crystal, space group, theory, result
cubic ScIn3N4, Pm-3m, PET-OMat-S (machine-learned potential), highest zone-centre vibration of the computed cell 473.9 cm⁻¹; energy of mixing from ScN and InN in the Fm-3m structure 49.96 meV/atom
cubic PbSi3Ge4, P-43m, AM05, highest zone-centre vibration of the computed cell 374.9 cm⁻¹; energy of mixing from SiGe and PbGe in the F-43m structure 68.80 meV/atom